DFT results

LDA predicts that antiperovskite PtCr3N (remark: not the ground state; doubtful) has a cell volume per atom of 10.7 Å3/atom.